First-principles data

Calculations on the tellurium self-interstitial (Te_i) in skippenite (Bi2TeSe2) (space group R-3m) with the study of a defect in HSE06 (with r²SCAN+rVV10's lattice and size correction) yield a depth of the defect donor level from the conduction band edge (HSE06 hybrid functional) of 0.53 eV and a HSE06 depth of the defect's deepest level from the nearer band edge of 0.53 eV. Calculations on titanium-site vanadium in Ti3Sn2O10 (space group Cmm2) with the study of a defect in HSE06 (with r²SCAN's lattice and size correction) yield a depth of the defect donor level from the conduction band edge (HSE06 hybrid functional) of 2.20 eV, a HSE06 defect acceptor level above the VBM of 2.29 eV and a HSE06 depth of the defect's deepest level from the nearer band edge of 1.23 eV. With the study of a defect in HSE06 (with r²SCAN+rVV10's lattice and size correction), we obtain for cadmium-site tin (Sn_Cd) in ordered Mg0.125Cd0.875Te (space group F-43m) a depth of the defect donor level from the conduction band edge (HSE06 hybrid functional) of 0.68 eV and a HSE06 depth of the defect's deepest level from the nearer band edge of 0.74 eV. With the study of a defect in HSE06 (with r²SCAN's lattice and size correction), we obtain for cadmium-site vanadium in CdSiN2 (space group Pna2_1) a depth of the defect donor level from the conduction band edge (HSE06 hybrid functional) of 0.68 eV and a HSE06 depth of the defect's deepest level from the nearer band edge of 0.68 eV.